DFT results

With r2SCAN, we obtain for an O atom (bonded to 2 Ga and 1 Zn; 2.94 Å from the defect) at an O vacancy holding one H (charge +1; as H on metal; the missing O was bonded to 1 In and 2 Ga; nearest metals Ga at 1.8 Å, Ga at 1.8 Å, In at 2.2 Å, Zn at 3.4 Å and In at 3.4 Å) in a-InGaZnO4 at a low density of 5.53 g/cm³ (remark: such values missed their lab check; a learned potential made the glass) a ¹⁷O quadrupolar coupling constant C_Q of 5.37 MHz and a quadrupolar asymmetry of 0.48.